First-principles data

PBEsol gives the (110) surface of orthorhombic La₃Ni₃Ge₂ in Cmcm, orthorhombic (7.8 Å film) a work function of 2.95 eV.
r2SCAN+rVV10 gives the (001) surface of CaNi4Sn6 in I-42m (9.4 Å film) a work function of 4.59 eV.
BEEF-vdW gives the (001) surface of cubic NiSb₂ in Pa-3, cubic (6.2 Å film) a work function of 4.57 eV.
PBEsol gives a thin (100)-oriented layer of Y₅P₄S (about 9 Å thick ({310} on the underlying cubic axes), with La for the outermost Y) a work function of 2.95 eV.
r2SCAN+SOC predicts that the (11-20) surface of Li2UN2 in P-3m1 (5.2 Å film) has a work function of 2.96 eV.
HSE06 predicts that the (001) surface of monoclinic TiNbSi₄ in C2/m, monoclinic (14.3 Å film) has a work function of 4.39 eV.
r2SCAN predicts that the (001) surface of orthorhombic TaNiB in Cmcm, orthorhombic (6.1 Å film) has a work function of 4.39 eV.
WC gives the (100) surface of tetragonal BaAg₄Sb₂ in P4₂/mnm, tetragonal (8.5 Å film) a work function of 4.14 eV.
LDA predicts that the (010) surface of orthorhombic MgCoAs in Pnma, orthorhombic (5.9 Å film) has a work function of 4.41 eV.
BEEF-vdW predicts that the (100) surface of tetragonal LaPdNiSb₂ in P4/nmm, tetragonal (4.6 Å film) has a work function of 4.29 eV.
PBEsol predicts that a thin (110)-oriented layer of MoCr (about 10 Å thick, with Ti for the outermost Cr) has a work function of 4.83 eV.
optB88-vdW gives the (110) surface of cubic Ti₂MoAu in Fm-3m, cubic (4.5 Å film) a work function of 4.62 eV.
r2SCAN predicts that the (100) surface of NiCu2Al in I-4m2 (7.2 Å film) has a work function of 4.57 eV.
LDA gives the (100) surface of orthorhombic CaCuP₂ in Cmcm, orthorhombic (10.2 Å film) a work function of 3.86 eV.
HSEsol predicts that the (010) surface of monoclinic Hf₂CoAu in P2₁/m, monoclinic (4.2 Å film) has a work function of 4.24 eV.
PBEsol gives the (100) surface of NbNi2Al5 in I4/mmm (7.9 Å film) a work function of 4.45 eV.